Computed values

## Pt2SeS3 in C2/m, No. 12
r²SCAN+rVV10 results
elastic constant (C46): -23.7 GPa